DFT results

| Compound | Case | Functional | Remark | Result |
|---|---|---|---|---|
| Be-substituted GaAlAs₂ (P-4m2, 12.5% of the Ga sublattice, dopant concentration 1.4×10²¹ cm⁻³) | ordered-alloy model without spin-orbit coupling, periodic arrangement of neutral dopant atoms, undoped bulk r2SCAN cell dimensions | TASK on r2SCAN geometries | not checked against measurements | energy shift of the top of the valence band on doping, with the cores of the host atoms lined up 0.112 eV; VBM spectral weight 99 %; Be character of the VBM 1.0 %; ΔE_C on doping (host-core aligned) 0.185 eV; CBM spectral weight 95 %; projection of the CBM state onto Be 1.7 % |
| AlAs (F-43m) with 6.25% of the Al atoms replaced by Sn (1.4×10²¹ cm⁻³) | periodic neutral impurities, r2SCAN lattice of the undoped host, spin-orbit coupling neglected | LAK on r2SCAN geometries | not checked against measurements; its carriers are neither clearly free nor bound | energy shift of the top of the valence band on doping, with the cores of the host atoms lined up -0.051 eV; VBM spectral weight 98 %; Sn character of the VBM 2.4 %; valence band edge spin splitting (minority minus majority) 0.011 eV; ΔE_C on doping (host-core aligned) -0.079 eV; CBM spectral weight 99 % |
| BP (F-43m) with C replacing 1.56% of the P atoms (6.7×10²⁰ cm⁻³) | periodic neutral impurities, r2SCAN lattice of the undoped host, spin-orbit coupling neglected | r2SCAN | not checked against measurements | energy shift of the top of the valence band on doping, with the cores of the host atoms lined up 0.067 eV; VBM spectral weight 98 %; C character of the VBM 1.4 %; ΔE_C on doping (host-core aligned) 0.051 eV; CBM spectral weight 99 %; projection of the CBM state onto C 0.1 % |
| anatase TiO₂ (I41/amd) doped with Ta on 3.12% of the Ti sites (9.1×10²⁰ cm⁻³) | periodic neutral impurities, r2SCAN lattice of the undoped host, spin-orbit coupling neglected | TASK on r2SCAN geometries | not checked against measurements | energy shift of the top of the valence band on doping, with the cores of the host atoms lined up -0.055 eV; VBM spectral weight 99 %; Ta character of the VBM 0.1 %; ΔE_C on doping (host-core aligned) 0.030 eV; CBM spectral weight 99 %; projection of the CBM state onto Ta 1.2 % |
| MgZnO₂ (Pmc21) with Nb replacing 12.5% of the Zn atoms, i.e. 2.6×10²¹ Nb atoms per cm³ | ordered-alloy crystal, periodically repeated neutral dopant, fixed undoped r2SCAN cell, mirror-only (m) site, no spin–orbit coupling | HSE06 on r2SCAN geometries | not checked against measurements; the host is distorted throughout the cell; another form is close in energy, and other methods may prefer it | energy shift of the top of the valence band on doping, with the cores of the host atoms lined up -0.208 eV; VBM spectral weight 66 %; Nb character of the VBM 0.4 %; valence band edge spin splitting (minority minus majority) 0.008 eV |
| BP (F-43m) with 3.12% of the B atoms replaced by Sn (1.3×10²¹ cm⁻³) | periodic neutral impurities, r2SCAN lattice of the undoped host, spin-orbit coupling neglected | LAK on r2SCAN geometries | not checked against measurements | energy shift of the top of the valence band on doping, with the cores of the host atoms lined up 0.040 eV; VBM spectral weight 94 %; Sn character of the VBM 3.7 %; ΔE_C on doping (host-core aligned) -0.123 eV; CBM spectral weight 95 %; projection of the CBM state onto Sn 5.1 % |
| GaP (F-43m) with Si replacing 1.56% of the Ga atoms (3.9×10²⁰ cm⁻³) | periodic neutral impurities, r2SCAN lattice of the undoped host, spin-orbit coupling neglected | TASK on r2SCAN geometries | not checked against measurements | energy shift of the top of the valence band on doping, with the cores of the host atoms lined up -0.024 eV; VBM spectral weight 99 %; Si character of the VBM 0.1 %; ΔE_C on doping (host-core aligned) -0.087 eV; CBM spectral weight 90 %; projection of the CBM state onto Si 3.5 % |
| AlAs (F-43m) with Se on 3.12% of the As sites (6.8×10²⁰ cm⁻³) | periodic array of neutral dopants, at the undoped r2SCAN lattice, no spin-orbit coupling | HSE06 on r2SCAN geometries | not checked against measurements | energy shift of the top of the valence band on doping, with the cores of the host atoms lined up -0.058 eV; VBM spectral weight 98 %; Se character of the VBM 1.2 %; ΔE_C on doping (host-core aligned) -0.063 eV; CBM spectral weight 98 %; projection of the CBM state onto Se 2.7 % |
| InN (P63mc) with S on 2.78% of the N sites (8.9×10²⁰ cm⁻³) | periodic array of neutral dopants, at the undoped r2SCAN lattice, no spin-orbit coupling | r2SCAN | not checked against measurements | energy shift of the top of the valence band on doping, with the cores of the host atoms lined up -0.040 eV; VBM spectral weight 97 %; S character of the VBM 0.8 % |
| cubic BN (F-43m) with C on 6.25% of the N sites (5.3×10²¹ cm⁻³) | periodic array of neutral dopants, at the undoped r2SCAN lattice, no spin-orbit coupling | LAK on r2SCAN geometries | not checked against measurements | energy shift of the top of the valence band on doping, with the cores of the host atoms lined up 0.572 eV; VBM spectral weight 85 %; C character of the VBM 14 %; ΔE_C on doping (host-core aligned) 0.218 eV; CBM spectral weight 99 %; projection of the CBM state onto C 1.8 % |
| heavily Se-doped GaAlAs₂ (P-4m2) with 3.12% substitution on the As sublattice (6.8×10²⁰ cm⁻³) | ordered-alloy model without spin-orbit coupling, periodic arrangement of neutral dopant atoms, undoped bulk r2SCAN cell dimensions | LAK on r2SCAN geometries | not checked against measurements | energy shift of the top of the valence band on doping, with the cores of the host atoms lined up -0.068 eV; VBM spectral weight 98 %; Se character of the VBM 1.4 %; ΔE_C on doping (host-core aligned) -0.073 eV; CBM spectral weight 96 %; projection of the CBM state onto Se 2.4 % |
| cubic SrTiO₃ (Pm-3m) with Y/(Y+Sr) = 6.25% (1.0×10²¹ cm⁻³) | periodic neutral impurities, r2SCAN lattice of the undoped host, spin-orbit coupling neglected | LAK on r2SCAN geometries | not checked against measurements; forms that distort the whole host were lower | energy shift of the top of the valence band on doping, with the cores of the host atoms lined up -0.043 eV; VBM spectral weight 99 %; Y character of the VBM 0.1 %; ΔE_C on doping (host-core aligned) 0.061 eV; CBM spectral weight 100 %; projection of the CBM state onto Y 0.5 % |